| formula | symmetry | system | method | result |
|---|---|---|---|---|
| RbCr3S5 | C2/m | (31-2) surface | r2SCAN | specific surface energy 0.73 J/m^2 |
| GeTe3 | #156 | - | rev-vdW-DF2 | E_form -0.01 eV per atom |
| SnPtZr | #216 | - | r2SCAN | net spin moment 0.00 μ_B/atom |
| Ni5O6 | #12 | - | r2SCAN | largest atomic magnetic moment 1.56 μ_B; μ_0M_s 0.00 T; energy of the lowest non-ferromagnetic order relative to the ferromagnetic state -89 meV per magnetic atom |